Computed values

Hg3GeSe4 (C2, No. 5) / DFT (LDA) / average volume per atom 24.0 Å³ per atom
chalcopyrite CuBSe2 (I-42d), +3% uniaxial strain along [110] / RS-DDH / calculated smallest direct gap 2.148 eV
SrCa2TeO6 (R-3, No. 148) / DD-r2SCANH / calculated bandgap 6.84 eV
SrCaLa4C2Sn2 (I4/mmm) / rev-vdW-DF2 / average DOS within approximately ±0.4 eV of the Fermi level 0.369 states/eV per atom